First-principles data

Within DFT (r2SCAN), a H interstitial in Zr (P63/mmc) (global minimum before adding zero-point vibrational energy, hydrogen 4-coordinated by zirconium) is found to have a shortest hydrogen-zirconium distance of 2.01 angstrom and a separation of the hydrogen atom from the closest ideal H-neighboring zirconium lattice site of 1.97 angstrom. Within DFT (r2SCAN), H trapped at a vacancy of C in ZrC (Fm-3m) (H next to 6 Zr) is found to have a shortest hydrogen-zirconium distance of 2.47 angstrom and an off-centre distance of hydrogen from the closest ideal carbon site (vacated) of 0.00 angstrom.